Calculated properties

When the (010) facet of monoclinic Ni3Te2 (space group #11) (film thickness 5.6 Å) is calculated with GGA-PBEsol, the surface formation energy is 0.97 J/m².
We ran WC on the (100) facet of tetragonal ordered Mg0.75Zn0.25O (space group #139) (film thickness 10.7 Å) (remark: doubtful: it includes the strain energy of another functional's geometry) and found that its surface formation energy is 0.98 J/m².
When the (11-20) surface of Be3ZnS2Se2 (space group R3m) (9.0 Å film) is calculated with GGA-PBEsol, the surface formation energy is 0.42 J/m².
When the (110) facet of monoclinic CaAl2C2 (space group #10) (film thickness 7.5 Å) is calculated with PET-MAD-S 1.6 (machine-learned potential), the surface formation energy is 0.63 J/m².
When the (110) facet of cubic cadmium(II) telluride (film thickness 13.8 Å) is calculated with r²SCAN (remark: doubtful: it includes the strain energy of another functional's geometry), the surface formation energy is 0.27 J/m².
We ran r²SCAN on the (100) surface of SbSe3 (space group P4/mmm) (5.8 Å film) (remark: doubtful: it includes the strain energy of another functional's geometry) and found that its surface formation energy is 0.03 J/m².
We ran PET-OMAD-S (machine-learned potential) on the (110) surface of KHg2 (space group Imma) (6.5 Å film) and found that its surface formation energy is 0.32 J/m².
We ran ADP (force field) on the (0001) facet of α-zirconium (film thickness 7.7 Å) and found that its surface formation energy is 0.89 J/m². In experiments on Zr (α (hcp), P63/mmc), the mean surface energy is 1.9 J/m².